Relaxed structures from a DFT study of these cases:
- the reaction Sn* + F* + H(Me2amd)(g) → Sn(Me2amd)* + HF(g) (Me2amd = N,N'-dimethylacetamidinate) at a top Sn atom (originally bonded to 5 O and 1 F) on fluorinated rutile SnO2(110), with 9.3 F per nm²
- the reaction Sn(Me2amd)* + 3 F* → Sn vacancy + SnF3(Me2amd)(g) (Me2amd = N,N'-dimethylacetamidinate) at a top Sn atom (originally bonded to 5 O and 1 F) on fluorinated rutile SnO2(110), with 9.3 F per nm²
- the reaction Sn* + 4 F* → Sn vacancy + SnF4(g) at a top Sn atom (originally bonded to 5 O and 1 F) on fluorinated rutile SnO2(110), with 9.3 F per nm²
- the reaction Sn* + 4 F* + H(Me2amd)(g) → Sn vacancy + SnF3(Me2amd)(g) + HF(g) (Me2amd = N,N'-dimethylacetamidinate) at a top Sn atom (originally bonded to 5 O and 1 F) on fluorinated rutile SnO2(110), with 9.3 F per nm²
- a top Sn atom (originally bonded to 5 O and 1 F) carrying 1 Me2amd (the surface has 1 F fewer; Me2amd = N,N'-dimethylacetamidinate) on fluorinated rutile SnO2(110), with 9.3 F per nm²

They can include metastable forms and reference structures, such as a clean host or a free molecule. Learned potentials proposed many of the starting structures, and made any amorphous part.

A slab (C4F23H9N2O84Sn48), relaxed in r2SCAN+rVV10 with the first 78 atoms held:
170
Lattice="11.7086 0 0 4.0184 10.9974 0 0 0 35" pbc="T T F"
F 2.622 1.834 6.001
F 5.241 3.667 6.001
F 7.865 5.499 6.001
F 10.487 7.33 6.001
F 13.108 9.16 6
F 4.019 10.996 6
F 7.162 0.92 6.77
F 9.783 2.751 6.77
F 12.404 4.586 6.769
F 3.317 6.419 6.77
F 5.939 8.251 6.77
F 8.559 10.085 6.769
Sn 11.705 0.003 7.896
Sn 2.618 1.837 7.897
Sn 5.239 3.67 7.898
Sn 7.86 5.502 7.898
Sn 10.481 7.336 7.897
Sn 13.102 9.168 7.897
O 9.626 0.187 8.003
O 4.697 1.655 8.011
O 12.247 2.02 8.004
O 7.318 3.487 8.01
O 3.159 3.853 8.006
O 9.939 5.321 8.011
O 5.781 5.686 8.006
O 12.56 7.154 8.012
O 8.402 7.519 8.005
O 3.473 8.987 8.01
O 11.023 9.352 8.005
O 6.094 10.82 8.011
Sn 5.851 0.004 8.1
Sn 8.472 1.837 8.101
Sn 11.093 3.67 8.098
Sn 13.714 5.503 8.1
Sn 4.627 7.336 8.1
Sn 7.248 9.169 8.099
O 7.161 0.921 9.353
O 9.782 2.755 9.352
O 12.402 4.587 9.352
O 3.316 6.42 9.352
O 5.937 8.254 9.352
O 8.558 10.087 9.352
O 11.704 0.006 9.982
O 2.617 1.838 9.983
O 5.239 3.671 9.983
O 7.86 5.503 9.983
O 10.481 7.336 9.983
O 13.102 9.17 9.983
Sn 1.308 0.92 11.277
Sn 3.929 2.753 11.277
Sn 6.55 4.586 11.278
Sn 9.171 6.419 11.278
Sn 11.792 8.252 11.277
Sn 14.413 10.085 11.277
O 9.217 0.772 11.363
Sn 7.162 0.921 11.416
O 5.106 1.071 11.364
O 11.839 2.604 11.364
Sn 9.783 2.753 11.415
O 7.727 2.903 11.363
O 2.751 4.437 11.364
Sn 12.404 4.586 11.414
O 10.348 4.736 11.364
O 5.373 6.27 11.362
Sn 3.317 6.42 11.415
O 12.969 6.569 11.362
O 7.994 8.103 11.363
Sn 5.938 8.252 11.415
O 3.882 8.402 11.363
O 10.614 9.936 11.362
Sn 8.559 10.085 11.415
O 6.503 10.235 11.362
O 11.706 0.004 12.594
O 2.618 1.837 12.595
O 5.239 3.671 12.595
O 7.86 5.504 12.595
O 10.482 7.336 12.595
O 13.102 9.169 12.594
O 7.161 0.923 13.45
O 9.777 2.757 13.444
O 12.414 4.592 13.446
O 3.31 6.421 13.454
O 5.94 8.256 13.455
O 8.554 10.086 13.453
Sn 11.702 0.01 14.627
Sn 2.617 1.832 14.612
Sn 10.483 7.336 14.614
Sn 13.101 9.171 14.626
O 9.647 0.153 14.675
O 4.676 1.698 14.712
O 12.273 1.987 14.657
O 7.301 3.515 14.67
Sn 5.254 3.679 14.676
Sn 11.094 3.673 14.741
O 3.192 3.818 14.732
O 9.901 5.357 14.714
Sn 7.841 5.498 14.677
O 5.794 5.658 14.662
O 12.54 7.19 14.682
O 8.423 7.482 14.716
O 3.448 9.025 14.689
O 11.046 9.32 14.669
O 6.067 10.845 14.681
Sn 5.852 0.007 14.758
Sn 8.471 1.837 14.768
Sn 13.718 5.506 14.782
Sn 4.626 7.341 14.762
Sn 7.247 9.166 14.778
O 9.831 2.708 16.033
O 12.366 4.612 16.038
O 7.173 0.893 16.057
O 3.324 6.443 16.066
O 5.93 8.246 16.072
O 8.562 10.1 16.056
O 11.69 0.009 16.697
O 2.57 1.799 16.659
O 10.496 7.392 16.668
O 13.096 9.187 16.694
O 5.3 3.703 16.776
O 7.774 5.488 16.761
Sn 3.856 2.781 17.835
O 7.78 2.932 17.846
Sn 9.162 6.454 17.842
O 2.678 4.439 17.893
Sn 11.788 8.285 17.946
Sn 14.417 10.072 17.942
Sn 1.284 0.915 17.955
O 5.055 1.13 18
O 11.861 2.581 18.043
O 10.31 4.779 18.003
O 12.936 6.639 18.048
O 8.029 8.14 17.994
O 9.233 0.718 18.113
Sn 7.137 1 18.134
Sn 9.807 2.746 18.103
Sn 12.365 4.628 18.123
Sn 3.318 6.397 18.148
O 3.868 8.423 18.073
O 10.654 9.967 18.124
Sn 8.54 10.13 18.132
O 6.459 10.268 18.071
O 5.406 6.211 18.152
Sn 5.955 8.227 18.154
Sn 6.568 4.52 18.273
F 2.581 1.845 19.239
F 10.469 7.371 19.238
F 11.688 0.001 19.297
F 4.695 3.718 19.333
F 8.007 5.795 19.314
F 13.119 9.16 19.298
F 9.787 2.761 20.025
F 12.383 4.603 20.03
F 8.612 10.177 20.048
F 3.28 6.378 20.056
F 5.994 8.244 20.066
N 7.127 1.439 20.201
N 6.875 3.816 20.317
H 11.117 10.361 20.436
H 5.915 5.655 20.705
C 7.142 2.627 20.833
C 7.417 0.237 20.996
H 8.484 0.145 21.22
C 6.477 4.894 21.247
H 7.344 5.386 21.69
H 6.845 0.228 21.921
H 5.817 4.514 22.025
C 7.502 2.592 22.298
H 8.337 1.913 22.447
H 7.799 3.573 22.648
H 6.661 2.243 22.902

A slab (C4F23H9N2O84Sn48), relaxed in r2SCAN+rVV10 with the first 78 atoms held:
170
Lattice="11.7086 0 0 4.0184 10.9974 0 0 0 35" pbc="T T F"
F 2.622 1.834 6.001
F 5.241 3.667 6.001
F 7.865 5.499 6.001
F 10.487 7.33 6.001
F 13.108 9.16 6
F 4.019 10.996 6
F 7.162 0.92 6.77
F 9.783 2.751 6.77
F 12.404 4.586 6.769
F 3.317 6.419 6.77
F 5.939 8.251 6.77
F 8.559 10.085 6.769
Sn 11.705 0.003 7.896
Sn 2.618 1.837 7.897
Sn 5.239 3.67 7.898
Sn 7.86 5.502 7.898
Sn 10.481 7.336 7.897
Sn 13.102 9.168 7.897
O 9.626 0.187 8.003
O 4.697 1.655 8.011
O 12.247 2.02 8.004
O 7.318 3.487 8.01
O 3.159 3.853 8.006
O 9.939 5.321 8.011
O 5.781 5.686 8.006
O 12.56 7.154 8.012
O 8.402 7.519 8.005
O 3.473 8.987 8.01
O 11.023 9.352 8.005
O 6.094 10.82 8.011
Sn 5.851 0.004 8.1
Sn 8.472 1.837 8.101
Sn 11.093 3.67 8.098
Sn 13.714 5.503 8.1
Sn 4.627 7.336 8.1
Sn 7.248 9.169 8.099
O 7.161 0.921 9.353
O 9.782 2.755 9.352
O 12.402 4.587 9.352
O 3.316 6.42 9.352
O 5.937 8.254 9.352
O 8.558 10.087 9.352
O 11.704 0.006 9.982
O 2.617 1.838 9.983
O 5.239 3.671 9.983
O 7.86 5.503 9.983
O 10.481 7.336 9.983
O 13.102 9.17 9.983
Sn 1.308 0.92 11.277
Sn 3.929 2.753 11.277
Sn 6.55 4.586 11.278
Sn 9.171 6.419 11.278
Sn 11.792 8.252 11.277
Sn 14.413 10.085 11.277
O 9.217 0.772 11.363
Sn 7.162 0.921 11.416
O 5.106 1.071 11.364
O 11.839 2.604 11.364
Sn 9.783 2.753 11.415
O 7.727 2.903 11.363
O 2.751 4.437 11.364
Sn 12.404 4.586 11.414
O 10.348 4.736 11.364
O 5.373 6.27 11.362
Sn 3.317 6.42 11.415
O 12.969 6.569 11.362
O 7.994 8.103 11.363
Sn 5.938 8.252 11.415
O 3.882 8.402 11.363
O 10.614 9.936 11.362
Sn 8.559 10.085 11.415
O 6.503 10.235 11.362
O 11.706 0.004 12.594
O 2.618 1.837 12.595
O 5.239 3.671 12.595
O 7.86 5.504 12.595
O 10.482 7.336 12.595
O 13.102 9.169 12.594
O 5.928 8.247 13.447
O 8.564 10.082 13.444
O 7.163 0.919 13.45
O 9.788 2.753 13.453
O 12.402 4.583 13.454
O 3.323 6.419 13.454
Sn 11.706 0.009 14.612
Sn 2.621 1.832 14.627
Sn 5.241 3.668 14.626
Sn 7.858 5.503 14.615
O 9.647 0.144 14.711
O 4.676 1.689 14.675
O 12.274 1.994 14.681
O 7.296 3.519 14.669
O 3.185 3.814 14.689
O 9.919 5.357 14.715
O 5.801 5.649 14.682
O 12.547 7.182 14.661
Sn 10.5 7.342 14.677
O 8.44 7.483 14.714
O 3.441 9.021 14.731
Sn 7.248 9.167 14.742
Sn 13.088 9.16 14.676
O 11.041 9.325 14.669
O 6.068 10.852 14.657
Sn 5.852 0.004 14.768
Sn 8.471 1.835 14.758
Sn 11.095 3.673 14.777
Sn 13.716 5.498 14.761
Sn 4.623 7.333 14.782
O 5.976 8.227 16.038
O 8.511 10.131 16.033
O 7.151 0.948 16.057
O 9.779 2.739 16.057
O 12.412 4.593 16.071
O 3.309 6.396 16.066
O 0.044 0.043 16.659
O 2.633 1.833 16.696
O 5.246 3.653 16.694
O 7.845 5.447 16.668
O 10.568 7.352 16.76
O 13.041 9.137 16.775
Sn 9.18 6.386 17.841
O 10.561 9.908 17.847
Sn 14.485 10.058 17.835
Sn 3.924 2.767 17.942
Sn 6.554 4.554 17.946
O 3.954 8.4 17.894
O 9.268 0.711 18.003
Sn 1.33 0.927 17.955
O 10.312 4.7 17.993
O 5.405 6.2 18.047
O 8.031 8.061 18.004
O 6.48 10.259 18.043
Sn 7.185 0.842 18.135
O 5.09 1.124 18.112
O 11.882 2.571 18.071
Sn 9.801 2.71 18.133
O 7.687 2.872 18.124
O 2.764 4.416 18.072
Sn 3.315 6.442 18.148
Sn 5.976 8.211 18.123
Sn 8.534 10.093 18.103
Sn 12.386 4.612 18.154
O 12.935 6.628 18.152
Sn 11.774 8.319 18.273
F 7.873 5.47 19.237
F 4.051 10.993 19.239
F 2.636 1.84 19.297
F 5.222 3.681 19.298
F 10.336 7.044 19.313
F 13.641 9.117 19.331
F 9.728 2.667 20.048
F 5.951 8.235 20.029
F 8.551 10.079 20.025
F 12.346 4.594 20.065
F 3.353 6.459 20.056
N 7.191 0.404 20.201
N 11.463 9.025 20.32
H 7.209 2.48 20.432
H 12.423 7.188 20.713
C 11.194 10.214 20.834
C 6.898 1.606 20.996
H 5.831 1.692 21.224
C 11.855 7.946 21.25
H 10.984 7.452 21.684
H 7.475 1.62 21.918
H 12.505 8.326 22.037
C 10.828 10.249 22.299
H 9.995 10.932 22.444
H 10.525 9.269 22.646
H 11.667 10.595 22.907

A slab (C4F23H9N2O84Sn48), relaxed in r2SCAN+rVV10 with the first 78 atoms held:
170
Lattice="11.7086 0 0 4.0184 10.9974 0 0 0 35" pbc="T T F"
F 2.622 1.834 6.001
F 5.241 3.667 6.001
F 7.865 5.499 6.001
F 10.487 7.33 6.001
F 13.108 9.16 6
F 4.019 10.996 6
F 7.162 0.92 6.77
F 9.783 2.751 6.77
F 12.404 4.586 6.769
F 3.317 6.419 6.77
F 5.939 8.251 6.77
F 8.559 10.085 6.769
Sn 11.705 0.003 7.896
Sn 2.618 1.837 7.897
Sn 5.239 3.67 7.898
Sn 7.86 5.502 7.898
Sn 10.481 7.336 7.897
Sn 13.102 9.168 7.897
O 9.626 0.187 8.003
O 4.697 1.655 8.011
O 12.247 2.02 8.004
O 7.318 3.487 8.01
O 3.159 3.853 8.006
O 9.939 5.321 8.011
O 5.781 5.686 8.006
O 12.56 7.154 8.012
O 8.402 7.519 8.005
O 3.473 8.987 8.01
O 11.023 9.352 8.005
O 6.094 10.82 8.011
Sn 5.851 0.004 8.1
Sn 8.472 1.837 8.101
Sn 11.093 3.67 8.098
Sn 13.714 5.503 8.1
Sn 4.627 7.336 8.1
Sn 7.248 9.169 8.099
O 7.161 0.921 9.353
O 9.782 2.755 9.352
O 12.402 4.587 9.352
O 3.316 6.42 9.352
O 5.937 8.254 9.352
O 8.558 10.087 9.352
O 11.704 0.006 9.982
O 2.617 1.838 9.983
O 5.239 3.671 9.983
O 7.86 5.503 9.983
O 10.481 7.336 9.983
O 13.102 9.17 9.983
Sn 1.308 0.92 11.277
Sn 3.929 2.753 11.277
Sn 6.55 4.586 11.278
Sn 9.171 6.419 11.278
Sn 11.792 8.252 11.277
Sn 14.413 10.085 11.277
O 9.217 0.772 11.363
Sn 7.162 0.921 11.416
O 5.106 1.071 11.364
O 11.839 2.604 11.364
Sn 9.783 2.753 11.415
O 7.727 2.903 11.363
O 2.751 4.437 11.364
Sn 12.404 4.586 11.414
O 10.348 4.736 11.364
O 5.373 6.27 11.362
Sn 3.317 6.42 11.415
O 12.969 6.569 11.362
O 7.994 8.103 11.363
Sn 5.938 8.252 11.415
O 3.882 8.402 11.363
O 10.614 9.936 11.362
Sn 8.559 10.085 11.415
O 6.503 10.235 11.362
O 11.706 0.004 12.594
O 2.618 1.837 12.595
O 5.239 3.671 12.595
O 7.86 5.504 12.595
O 10.482 7.336 12.595
O 13.102 9.169 12.594
O 9.777 2.744 13.449
O 12.409 4.59 13.448
O 8.557 10.078 13.449
O 7.171 0.923 13.45
O 3.313 6.419 13.451
O 5.94 8.257 13.452
Sn 11.708 0.007 14.624
Sn 2.62 1.834 14.615
Sn 10.483 7.331 14.614
Sn 13.1 9.169 14.623
Sn 5.856 0.007 14.743
O 9.652 0.153 14.683
O 4.678 1.699 14.711
O 12.274 1.989 14.67
O 7.302 3.51 14.665
Sn 5.254 3.681 14.68
Sn 11.086 3.667 14.74
O 3.189 3.818 14.719
O 9.902 5.354 14.706
Sn 7.844 5.491 14.682
O 5.8 5.659 14.664
O 12.54 7.184 14.674
O 8.424 7.479 14.727
O 3.447 9.025 14.686
O 11.044 9.313 14.671
O 6.073 10.849 14.667
Sn 8.474 1.836 14.79
Sn 2.01 5.503 14.775
Sn 4.626 7.34 14.76
Sn 7.246 9.166 14.776
O 12.363 4.597 16.039
O 8.557 10.128 16.043
O 7.168 0.874 16.056
O 9.815 2.749 16.061
O 3.321 6.438 16.058
O 5.925 8.252 16.062
O 0.012 0.01 16.684
O 2.584 1.81 16.672
O 10.517 7.348 16.669
O 13.097 9.169 16.684
O 5.3 3.712 16.766
O 7.804 5.452 16.774
Sn 3.899 2.765 17.848
O 7.706 2.894 17.875
O 2.711 4.421 17.886
Sn 9.166 6.456 17.853
O 8.026 8.144 17.926
Sn 11.801 8.264 17.941
Sn 14.438 10.059 17.908
O 9.286 0.716 17.966
Sn 1.286 0.926 17.958
O 12.945 6.621 18.032
O 3.87 8.417 18.047
O 6.455 10.28 18.029
Sn 7.196 0.92 18.138
O 5.11 1.115 18.103
O 11.827 2.577 18.144
Sn 9.75 2.742 18.149
Sn 12.392 4.61 18.1
O 10.319 4.76 18.107
O 5.405 6.23 18.128
Sn 3.329 6.389 18.144
Sn 5.959 8.237 18.147
O 10.636 9.918 18.101
Sn 8.531 10.123 18.109
Sn 6.56 4.557 18.298
F 2.598 1.846 19.242
F 10.487 7.366 19.246
F 4.79 3.697 19.321
F 8.007 5.903 19.331
F 13.106 9.197 19.279
F 15.702 10.995 19.288
F 12.592 4.632 20.008
F 3.26 6.419 20.045
F 5.966 8.311 20.049
F 8.444 10.071 20.02
F 6.917 4.031 20.143
N 7.601 0.999 20.212
N 9.348 2.61 20.235
H 10.856 4.039 20.526
H 10.67 10.154 20.487
C 8.367 1.915 20.814
C 9.992 3.65 21.045
C 6.878 0.044 21.065
H 9.3 4.473 21.24
H 5.928 0.441 21.425
H 11.518 10.736 21.905
H 10.352 3.241 21.988
C 8.118 2.177 22.275
H 8.091 3.252 22.439
H 7.172 1.763 22.598
H 8.92 1.763 22.891
